- baddeleyite (ZrO2), nearest-neighbor Cl_O–N_O pair, charge +3, spin 1/2, on the O site with 3 Zr at a mean 2.09 Å and the O site with 3 Zr at a mean 2.09 Å, about C1 symmetry, nucleus: Zr with 6 O at 2.07 to 2.34 Å and 1 N at 2.26 Å, 2.26 Å from the atom with the most spin: DD-PBE0 on HSE06 geometries (remark: the isotropic part lacks core polarization) axial ⁹¹Zr hyperfine coupling b (A∥ = a + 2b) -0.82 MHz
- Hf1 O4 Zr1 [Pc, #7], Cr_Hf defect, polar orthorhombic phase, Hf and Zr in alternate (001) planes, charge 0, spin 1, about C1 symmetry, nucleus: Zr with 7 O at 2.04 to 2.33 Å, 3.34 Å from the atom with the most spin: HSE06 (remark: hardly checked against measurements for such a metal; the isotropic part lacks core polarization) axial ⁹¹Zr hyperfine coupling b (A∥ = a + 2b) -0.53 MHz